Computed values

r²SCAN predicts that tetragonal Au2AgSn [I-4m2, #119] has a formation enthalpy of -0.02 eV atom⁻¹.